Computed values

## α-cristobalite SiO2(101) surface with 4.9 single silanol groups per nm², O atom (in a molecule with no bond to the surface; bonded to P; accepting 2 H bonds from O) of intact adsorbed BuPO3H2, coverage 0.61 per nm²
r2SCAN ΔSCF on r2SCAN+rVV10 geometries results
remark: its lab check passed, but had no case like this
core-level O 1s binding energy (from the vacuum level of the adsorbate-free surface, calibrated to one measured line): 536.91 eV
core-level O 1s binding-energy shift (relative to the substrate's own line): -1.06 eV
initial-state part of the O 1s shift (relative to the substrate's own line): -0.87 eV
final-state (screening) part of the O 1s shift (relative to the substrate's own line): -0.19 eV